Computed values

Q: What does PBEsol+DMFT give for Li$_{2}$V$_{2}$Os$_{2}$SnPb (#115)?
A: The largest persistent d-electron local moment in the paramagnet is 0.108 μB and the largest instantaneous d-shell magnetic moment is 1.880 μB.

Q: What does PBEsol+DMFT give for 1T-VS$_{2}$?
A: The largest persistent d-electron local moment in the paramagnet is 0.447 μB, the largest instantaneous d-shell magnetic moment is 1.834 μB and the quasiparticle mass enhancement factor m*/m$_{b}$ is 1.438.